{"formula": "tetragonal AgIn2Sn2", "sg": "I4/mmm", "xc": "PET-OMAD-S (machine-learned potential)", "volume [Å³ per atom]": 23.8}
{"formula": "trigonal CrMnSe2", "sg": "P-3m1", "case": "at 10 GPa", "xc": "MACE-MPA-0 (machine-learned potential)", "remark": "not the ground state", "volume [Å³ per atom]": 16.8}